Within LDA, the (100) face of magnesium gallium arsenide MgGaAs (space group C2) (3.7 Å film) is found to have an E_vac − E_VBM of 4.47 eV.

Rhodium substituting for aluminum (Rh_Al) (6-fold site) in delta-Pd₂Al₃ (1 in 27) was studied in PBEsol, where its DOS within ~0.4 eV of EF equals 0.333 states/eV per atom.

Within r2SCAN, the strontium scandium oxide SrSc₂O₄ (space group Cmcm) is found to have an average volume per atom of 12.7 Å³ per atom.

Calcium substituting for potassium (Ca_K) in KLaSiS₄ (space group P2₁) (1 in 4) was studied in vdW-DF3-opt2 (remark: doubtful: it includes the strain energy of another functional's geometry), where its energy of substitution equals 0.42 eV.

the lanthanum nickel silicide La₂Ni₉Si (space group Cmmm) was studied in PBEsol, where its a-axis length equals 5.038 Å, its unit cell dimension b equals 8.320 Å and its length of lattice vector c equals 7.860 Å.

A sheet of SiBiTe3 was studied in LDA, where its E_vac − E_VBM equals 5.55 eV.

A neutral zinc antisite on the titanium site (Zn_Ti) (11-fold site) in titanium zinc telluride Ti₆ZnTe₂ (space group P-62m) (27-atom cell) was studied in HSE06, where its DOS within ~0.4 eV of EF equals 0.434 states/eV per atom.

Within r2SCAN, a neutral Au vacancy (site 2 of 5) in BaCaAu10 (space group Pmmm) (24-atom cell) is found to have a DOS within ~0.4 eV of EF of 0.338 states/eV per atom.

Within HSE06, the (110) surface of ScZrInGa (space group P4mm) (8.7 Å film) (remark: doubtful: it includes the strain energy of another functional's geometry) is found to have a surface energy σ of 1.24 J m⁻².

Within r2SCAN, WRuCu₂Al₆ intermetallic (space group Amm2) is found to have a DOS within ~0.4 eV of EF of 0.441 states/eV per atom.

Within HSE06, Ca₂PdAu intermetallic (space group P4/mmm) is found to have a DOS within ~0.4 eV of EF of 0.379 states/eV per atom.

Within r2SCAN+rVV10, phosphorus substituting for selenium (P_Se) in TaPtSe₂Te₂ (space group P-3m1) (1 in 8) is found to have an energy of substitution of 0.49 eV.

A neutral molybdenum vacancy defect (Vac_Mo) (14-fold site) in Mo₄Cr₃ intermetallic (space group P6/mmm) (28-atom cell) was studied in r2SCAN+rVV10, where its DOS within ~0.4 eV of EF equals 0.904 states/eV per atom.

Germanium substituting for arsenic (Ge_As) in Cd₃AsI₃ (space group Pm) (1 in 4) was studied in DD-r2SCANH, where its calculated energy of the lowest unoccupied state relative to the highest occupied state equals 0.978 eV, its net μ_spin per cell equals 1 μ_B and its maximum local spin moment equals 0.245 μ_B.

Cobalt substituting for nickel (Co_Ni) in hafnium titanium nickel silicide Hf₂TiNi₄Si₄ (space group Immm) (1 in 12) was studied in TM (remark: doubtful: it includes the strain energy of another functional's geometry), where its energy of substitution equals 0.11 eV.

A (11-20) film of Mg2LaZn2Sn2 (about 9 Å thick (on the ordered crystal's own axes)) was studied in r2SCAN, where its DOS within ~0.2 eV of EF equals 0.371 states/eV per atom.

The (11-20) face of ordered CdS₀.₇₅Te₀.₂₅ (space group R3m) (4.2 Å film) was studied in PBEsol, where its calculated minimum direct band gap equals 2.075 eV.

A freestanding sheet of InSbO₃ (space group R-3) (2 layers) was studied in PBEsol+D3, where its direction-averaged hole mass mh (harmonic mean) equals 2.055 m₀.

Aluminum substituting for tin (Al_Sn) in Mg₆GaSn intermetallic (space group P4/mmm) (1 in 8) was studied in PET-OMat-S (machine-learned potential), where its energy of substitution equals 0.57 eV.

Within HSE06, the (100) surface of FeNi5Ga2 (space group I4/mmm) (7.3 Å film) (remark: doubtful) is found to have an electron work function of 4.40 eV.

Cadmium substituting for zinc (Cd_Zn) (next to 12 Ni, 1 Zn and 3 Zr) in ZrNi₈Zn₃ intermetallic (space group P3m1) (1 in 9) was studied in HSE06, where its DOS within ~0.4 eV of EF equals 0.550 states/eV per atom.

The (100) face of YZnGa₃ intermetallic (space group I4mm) (10.4 Å film) was studied in PBEsol, where its electron work function equals 4.15 eV.

WCr intermetallic (space group Imma) was studied in PET-OMat-S (machine-learned potential), where its formation energy equals 0.07 eV atom⁻¹.

Within PBEsol, the cesium potassium chromium bromide Cs₂KCrBr₆ (space group Fm-3m) is found to have a maximum local spin moment of 2.841 μ_B.